At the r2SCAN meta-GGA level, InCu2LaO4 (space group P-3m1) (remark: doubtful) shows a direction-averaged hole mass m_h (harmonic mean) of 3.627 m₀. According to r2SCAN meta-GGA, RbKCaH4 (space group I4mm) has a cell volume per atom of 20.4 A^3/atom. According to r2SCAN+D4, S substituting for P in Ga6N3P2As (space group C222) (1 in 4) (remark: doubtful: it includes the strain energy of another functional's geometry) has a substitution energy of 0.20 eV. According to DFT (PBEsol), the point defect Y_Ta in Ta2SrBa3O9 (space group P-3m1) (1 in 4) has a substitution energy of 4.86 eV. At the DFT (PBEsol) level, the neutral point defect V_Ge (site 2 of 2) in TiZrGe2O8 (space group P2) (24-atom cell) shows a total spin moment m_s of the cell of 4 Bohr magnetons and a highest spin magnetic moment among all atomic sites of 0.601 Bohr magnetons. At the r2SCAN meta-GGA level, Ni3Pd2RuGeSi2 (space group Amm2) shows a density of states within about 0.4 eV of the Fermi energy of 0.475 states/eV per atom and an alloy formation enthalpy from the P-62m parent compounds Pd3Ni3GeSi2 and Ru3Ni3GeSi2 of 29.22 meV/atom. According to r2SCAN+rVV10, RhCaSb2 (space group P4/nmm) (remark: doubtful: it includes the strain energy of another functional's geometry) has a heat of formation of -0.75 eV atom⁻¹. According to rSCAN, a sheet of Ge2Bi2Se5 (space group P-3m1) (1 layer) has an E_vac − E_CBM of 4.79 eV. According to r2SCAN+SOC, the (110) CuSc2Se surface (space group Cmcm) (10.8 Å film) has an E_vac − E_F of 3.02 eV. At the HSEsol level, the point defect Au_Zn in Zn2Pd2SrBa (space group P-3m1) (1 in 8) (remark: doubtful) shows a density of states within about 0.4 eV of the Fermi energy of 0.324 states/eV per atom. According to DFT (PBEsol), Zn3Mg2Se2Te3 (space group R3m) has a heat of formation of -0.68 eV atom⁻¹. At the G0W0+BSE level, Bi2CaO6 (space group P-31m) shows a ground-state direct-exciton binding energy of 0.506 eV and a 589 nm refractive index with excitonic contributions included of 2.234. According to TM, the (10-11) Pd2ScMg2 surface (space group P-3m1) (12.7 Å film) has a calculated bandgap of 0.00 eV. According to HSE06 hybrid DFT, Bi4Ca4O8IBr3 (space group Cm) has a calculated bandgap of 4.16 eV. According to DFT (PBEsol), a neutral Ga vacancy (site 1 of 2) in NaAgGa2S4 (space group I-4) (32-atom cell, from the pure elements) has a formation energy of 5.20 eV. According to HSE06 hybrid DFT, the point defect Se_N in anti-NiAs-type NbN (1 in 18) has a density of states within about 0.4 eV of the Fermi energy of 0.137 states/eV per atom.